Computed values

Within r2SCAN+rVV10, tetragonal As4SnTa5 (I41) is found to have a heat of formation of -0.40 eV/atom.

Within r2SCAN meta-GGA, Ta2V3Ga (R-3m) is found to have a magnetization M of 0.00 μB/atom.